First-principles data

## MgRu2Sn2(100) in P4/mbm, No. 127, 11.2 Å film
DFT-PBEsol results
surface energy: 1.9 J/m²

## Ti4CoIr3As4 in P-43m, No. 215
DFT (r2SCAN) results
transverse speed of sound in a polycrystal: 2.837 km/s
elastic Debye temperature: 371.5 K

## Ba3NiO4 in R-3c, No. 167, Si-on-O substitution (next to 1 Ni), 6.25% Si
DFT-PBEsol results
net spin moment of the cell: 7.999 μB
largest spin moment on one atom: 1.253 μB

## Ta8Pd in I4/mmm, (100) surface, 19.3 Å film
EAM (force field) results
surface energy: 2.5 J/m²

## MgZr2Au3 in P4/mmm, No. 123
EAM (force field) results
remark: doubtful: it relaxed to a cell whose proportions differ from the given one's by over 8%
volume: 21 Å³ per atom

## TiCu2Al in P63/mmc, No. 194, neutral missing Cu atom, 32-atom cell, from the pure elements
hybrid DFT (HSE06) results
remark: doubtful: it includes the strain energy of another functional's geometry
defect formation energy: 1.4 eV

## Ti5Ru6Zn in Immm, No. 71, neutral antisite Zn on the Ru sublattice (next to 6 Ru, 6 Ti and 2 Zn), 24-atom cell
DFT-PBEsol results
density of states within about 0.4 eV of the Fermi level: 0.426 states/eV per atom

## CuAs2Se in P3m1, sheet, 1 layer
DFT (r2SCAN) results
density of states within about 0.2 eV of the Fermi level: 0.466 states/eV per atom